Computed values

With r²SCAN+U and HSE06, we obtain for Lu<sub>2</sub>V<sub>2</sub>O<sub>7</sub> [P1, triclinic] a static dielectric constant κ of 25.3.
Calculations on La<sub>3</sub>WO<sub>6</sub>Cl<sub>3</sub> [P6<sub>3</sub>/m, hexagonal] (at 300 K) with r²SCAN yield a median velocity of phonons carrying heat along the worst-conducting direction of 1.9 km/s and a κ-weighted median phonon lifetime for transport along the least conductive direction of 12 ps.
Calculations on Tb<sub>2</sub>Se<sub>3</sub> [Pnma, orthorhombic] with r²SCAN (remark: without LO-TO splitting) yield a highest optical phonon frequency at Γ of 207 cm^-1.
Calculations on BaSr<sub>4</sub>Au<sub>2</sub>O<sub>8</sub> [I4/mmm, tetragonal] with r²SCAN (remark: without LO-TO splitting) yield a highest optical phonon frequency at Γ of 602 cm^-1.
Calculations on MnCo4Ga5 [P4/mmm] with r²SCAN yield a pressure shift rate of the highest-frequency vibrational mode of 2.7 cm-1/GPa, a Grüneisen parameter of the highest-frequency mode of 1.61, a minimum mode Grüneisen parameter for frequencies at or above 50 cm-1 of 1.6 and a modulus of volume elasticity of 153 GPa.
Calculations on CaAgPO4 [Cmcm] with r²SCAN (remark: has imaginary modes) yield a wavenumber of the most imaginary phonon mode of -23 cm^-1, a highest phonon frequency ω<sub>max</sub> of 1116 cm^-1 and a highest Γ-point LO phonon wavenumber of 1116 cm^-1.
Calculations on Sc<sub>3</sub>MgO [Pm-3m, cubic] with r²SCAN yield an average on-site force constant of Sc of 116 N/m, an average on-site force constant of Mg of 91 N/m and an average on-site force constant of O of 123 N/m.
Calculations on Ba<sub>2</sub>Cd<sub>2</sub>As<sub>3</sub> [C2/m, monoclinic] (at 300 K) with r²SCAN+rVV10 yield a median mean free path of heat carriers of 36 nm, a median phonon group velocity (heat-carrying modes) of 1.9 km/s and a median relaxation time τ of the heat carriers of 17 ps.
With HSE06 with spin–orbit coupling, we obtain for conduction electrons in Ca<sub>4</sub>BiAsO [I4mm, tetragonal] a (S²σ/τ)_max at T = 300 K of 4.2 ×10¹⁰ W/(m K² s), a (S²σ/τ)_max at T = 600 K of 14 ×10¹⁰ W/(m K² s) and a (S²σ/τ)_max at T = 900 K of 26 ×10¹⁰ W/(m K² s).
Calculations on Sr2SnBiP [P21/m] with r²SCAN with spin–orbit coupling (remark: The undoped crystal's own electrons and holes change the coefficient by 10 μV/K or more up to 10¹⁹ per cm³ at 600 K and up to 10²⁰ at 900 K, and the second set's often at heavier doping and lower temperature too. Those values, of which some even have their sign reversed, hang on the gap, and on giving electrons and holes the same relaxation time. r2SCAN usually makes a gap too narrow. HSE06 gives these bands a gap of 0.40 eV) yield a 300 K conductivity-to-relaxation-time ratio (undoped) of 0.0040 ×10¹⁸ per Ω m s, a 600 K conductivity-to-relaxation-time ratio (undoped) of 0.23 ×10¹⁸ per Ω m s and a 900 K conductivity-to-relaxation-time ratio (undoped) of 1.1 ×10¹⁸ per Ω m s.
With HSE06 with spin–orbit coupling, we obtain for conduction electrons in lisiguangite (BiCuPtS<sub>3</sub>) a maximum PF/τ at 300 K with a Seebeck coefficient of at least 100 μV/K in magnitude of 3.8 ×10¹⁰ W/(m K² s).
With r²SCAN with spin–orbit coupling, we obtain for conduction electrons in SrGa<sub>4</sub>O<sub>7</sub> [Pmn2<sub>1</sub>, orthorhombic] a Seebeck coefficient at 300 K and a carrier concentration of 1e+18 cm⁻³ of -361 uV/K, a Seebeck coefficient at 300 K and a carrier concentration of 1e+19 cm⁻³ of -175 uV/K and a Seebeck coefficient at 300 K and a carrier concentration of 1e+20 cm⁻³ of -51 uV/K.
With r²SCAN, we obtain for YMgCrS<sub>4</sub> [Imma, orthorhombic] a highest phonon frequency ω<sub>max</sub> of 393 cm^-1, a highest Γ-point LO phonon wavenumber of 388 cm^-1, an average phonon frequency of 226 cm^-1, a first-moment Debye temperature of 433 K, a largest frequency gap in the phonon band structure of 0 cm^-1 and a zero-point energy (ZPE) of 42.0 meV atom⁻¹.
Calculations on YRhSi [Pnma, orthorhombic] with r²SCAN yield a percent change in lattice parameter a per 1% change in volume of 0.29, a Δb/b (%) per 1% ΔV/V of 0.23 and a per cent change in c-axis length for a unit-cell volume change of 1 per cent of 0.48.
With HSE06 with spin–orbit coupling, we obtain for conduction electrons in ScInO<sub>3</sub> [P6<sub>3</sub>/mmc, hexagonal] a (S²σ/τ)_max at T = 300 K of 2.3 ×10¹⁰ W/(m K² s), a (S²σ/τ)_max at T = 600 K of 6.6 ×10¹⁰ W/(m K² s) and a (S²σ/τ)_max at T = 900 K of 12 ×10¹⁰ W/(m K² s).
Calculations on Ho2AlSi2 [Immm] with r²SCAN yield a superconducting energy gap in the absence of 4f moments of 0.037 meV, a London penetration depth λ<sub>L</sub> without 4f magnetic moments of 57 nm, a coherence length in the absence of 4f local moments of 2200 nm, an electronic specific heat coefficient γ including electron-phonon enhancement of 7.3 mJ/(K² mol of formula units), a total DOS at the Fermi level (both spins) of 0.45 per eV per atom and a plasma energy ħω_p of 4.1 eV.